Simulation summary

Q: What does DD-RSH-CAM give for Sr_Bi in Aurivillius-phase Ta2Bi2SrO9 (space group Cmc21, No. 36) (remark: further charges may be stable)?
A: The (+3/+2) defect level above the top of the valence band is 1.54 eV, the (+3/+2) defect level below the bottom of the conduction band is 3.00 eV, the (+2/-1) defect level above the top of the valence band is 1.64 eV and the (+2/-1) defect level below the bottom of the conduction band is 2.90 eV.